With PET-OMat-S (machine-learned potential), we obtain for CdPb2Se3 (space group P-3m1, trigonal) an average volume per atom of 27.8 Å^3/atom.

Calculations on the (001) facet of Pt6Rh2Ru (space group C2/m, monoclinic) (7.8 Å thick film) with DFT-LDA yield an electronic DOS in a window of about ±0.2 eV centered on the Fermi energy of 1.796 states/eV per atom.

With r²SCAN, we obtain for a neutral magnesium vacancy defect (next to 4 Mg and 12 Zn) in GaMg3Zn8 (space group Cm, monoclinic) (pure-element reservoirs, 36-atom supercell) a formation energy of 0.92 eV.

Calculations on a free-standing 2D crystal of I2Mg (space group R-3m, rhombohedral) (2-layer slab) with DFT-LDA yield an electron effective mass m* of 0.39 m_0.

Calculations on the (001) surface of rock-salt ThN (space group Fm-3m) (10.2 Å film) with HSE (remark: doubtful: it includes the strain energy of another functional's geometry) yield a surface energy of 1.22 J/m2.

With GGA-PBEsol, we obtain for the (100) facet of Al2PdZr2 (space group P4/mbm, tetragonal) (12.9 Å thick film) an electronic DOS in a window of about ±0.2 eV centered on the Fermi energy of 0.702 states/eV per atom.

With MS1, we obtain for a neutral In interstitial in In2Al2P3As (space group Fmm2) (32-atom cell, from the pure elements) (remark: doubtful: it includes the strain energy of another functional's geometry) a formation energy of 4.68 eV.

Calculations on the (110) facet of AuFePd2 (space group P4/mmm, tetragonal) (5.9 Å thick film) with BLYP yield an electronic DOS in a window of about ±0.2 eV centered on the Fermi energy of 0.733 states/eV per atom, a spin polarisation in the vicinity of the Fermi level of -66.04 % and a largest single-site spin moment (m_max) of 3.281 μ_B.